formula	case	method	remark	result
rearranged form of amorphous SiO2 with F	one impact of a neutral 25 eV Kr atom, incident along the normal, aimed at a point 0.1 Å from the highest Si atom, on a line that passes 0.89 Å from F 0.8 Å above the top and 0.10 Å from Si 0.4 Å below the top, slab at 0 K, depths below the host's highest atom, negative above it	r²SCAN molecular dynamics	the total energy wasn't well conserved; one trajectory, not a mean; a learned potential made the glass	potential energy change ΔV at 1.3 fs along the trajectory -0.01 eV; potential energy change ΔV at 9.8 fs along the trajectory 0.11 eV; potential energy change ΔV at 18.5 fs along the trajectory 1.38 eV; potential energy change ΔV at 27.7 fs along the trajectory 4.76 eV; potential energy change ΔV at 39.6 fs along the trajectory 5.55 eV; potential energy change ΔV at 50.5 fs along the trajectory 11.05 eV
TiN(100) surface without adsorbates	one impact of a neutral 25 eV Ar atom, incident along the normal, on a line that passes 0.63 Å from N at the top and 1.49 Å from Ti 0.2 Å below the top, slab at 0 K, depths below the host's highest atom, negative above it	r²SCAN molecular dynamics	one trajectory, not a mean	potential energy change ΔV at 41.2 fs along the trajectory 14.05 eV; potential energy change ΔV at 77.6 fs along the trajectory 16.58 eV; potential energy change ΔV at 99.6 fs along the trajectory 14.65 eV; potential energy change ΔV at 118.6 fs along the trajectory 9.65 eV; potential energy change ΔV at 149.9 fs along the trajectory 8.63 eV; potential energy change ΔV at 164.5 fs along the trajectory 10.52 eV